Simulation summary

NbRu2Al [P4/mmm, #123] | revPBE (remark: without LO-TO splitting) | highest zone-center phonon frequency: 366 cm⁻¹